Calculated properties

| crystal | symmetry | method | result |
|---|---|---|---|
| hafnium cobalt arsenide (HfCoAs2) | P4/nmm | DFT (r2SCAN) | volume-normalised absorption cross-section of a small spherical particle in water over 400–700 nm 14 μm²/μm³; volume-normalised absorption cross-section of a small spherical particle in water over 700–1350 nm 4.3 μm²/μm³ |
| Mg3AgZn2 | Cmmm | DFT (r2SCAN) | unscreened plasma frequency 7.68 eV; r.m.s. Fermi speed 12.0 ×10⁵ m/s; ρλ 10.5 ×10⁻¹⁶ Ω m²; lowest Drude plasma frequency 7.63 eV; largest principal plasma frequency 7.77 eV; ρ0λ along the best axis 10.3 ×10⁻¹⁶ Ω m² |